{"compound": "orthorhombic Nb4TaB6", "space_group": "Cmmm", "method": "r2SCAN meta-GGA", "surface energy of the easiest face's energetically favored termination at the upper limit of the B chemical potential [J m-2]": 2.99, "B-rich-limit work function ϕ of the energetically favoured termination of the easiest-to-form face [eV]": 5.39}
{"compound": "monoclinic Ba5SiO4Br6", "space_group": "C2/c", "method": "r2SCAN+rVV10", "magnetization M [μB per atom]": 0.00}
{"compound": "tetragonal Y2Ba3O6", "space_group": "I4/mmm", "method": "r2SCAN, harmonic", "softest optical mode frequency at the Γ point (r2SCAN, negative for an unstable mode) [cm-1]": 41, "highest zone-centre mode frequency from r²SCAN, neglecting LO–TO splitting [cm-1]": 572, "r2SCAN frequency of the softest cell-doubling mode (imaginary shown as negative) [cm-1]": -83, "frequency of the most unstable phonon mode from r2SCAN (negative, or 0 if all modes are stable) [cm-1]": -83, "maximum phonon frequency (r2SCAN) [cm-1]": 662}
{"compound": "orthorhombic In2PdSr (110)", "space_group": "Cmcm", "method": "RPA, on RPBE's structures", "ΔE_ads of CO at the RPA level [eV]": -0.57}
{"compound": "tetragonal SnLa2Te", "space_group": "I4_1/amd", "method": "RPBE", "H adsorption energy (RPBE) [eV]": 0.15}
{"compound": "orthorhombic ZnFe2", "space_group": "Cmcm", "method": "r2SCAN meta-GGA", "density [g cm⁻³]": 7.96, "formation energy ΔE_cp relative to the most competing phases [meV per atom]": 51, "atomization energy per atom [eV/atom]": 3.56, "DOS at the Fermi level [per eV per atom]": 0.51}
{"compound": "orthorhombic Ni3LaB", "space_group": "Imma", "method": "r2SCAN meta-GGA", "elongation of the equilibrium crystal shape": 1.17, "equilibrium morphology flatness": 1.142, "percentage of total facet area from the dominant form in the equilibrium morphology [%]": 31, "Wulff-averaged surface energy [J m-2]": 1.62, "nanoparticle formation energy (size 5 nm) [eV/atom]": -0.248, "Wulff crystal sphericity": 0.94}
{"compound": "triclinic CuC6N5H4", "space_group": "P-1", "method": "HSE06 hybrid DFT", "computed minimum direct energy gap [eV]": 3.07}
{"compound": "tetragonal V3NbO10", "space_group": "P-4m2", "method": "r2SCAN+rVV10", "density [g cm⁻³]": 3.75, "formation energy ΔE_cp relative to the most competing phases [meV per atom]": 98, "atomization energy per atom [eV/atom]": 6.10}
{"compound": "tetragonal ZnMg2O3", "space_group": "I4/mmm", "method": "r2SCAN, without spin-orbit coupling, over all directions", "average electron effective mass [m0]": 0.33}
{"compound": "CdZn4Se5", "space_group": "I-4m2", "method": "DD-r2SCANH with spin-orbit coupling", "lowest direct band-to-band transition energy minus band gap in DD-r2SCANH [eV]": 0.00}
{"compound": "tulameenite (CuPt2Fe)", "method": "r2SCAN meta-GGA", "E_form [eV/atom]": -0.31}
{"compound": "Mg2CdZnO4", "space_group": "I-42m", "method": "r2SCAN meta-GGA", "formation energy of a surface O vacancy [eV]": 3.21}
{"compound": "hexagonal Hf5Si3 (11-22)", "space_group": "P6_3/mcm", "method": "r2SCAN meta-GGA", "γ_surf [J m-2]": 2.03}
{"compound": "tetragonal CdPt5 (001)", "space_group": "P4/mmm", "method": "r2SCAN meta-GGA", "γ_surf [J m-2]": 1.49}
{"compound": "tetragonal Be3ZnO4", "space_group": "I-42m", "method": "r2SCAN meta-GGA", "density [g cm⁻³]": 4.10, "formation energy ΔE_cp relative to the most competing phases [meV per atom]": 83, "atomization energy per atom [eV/atom]": 5.59}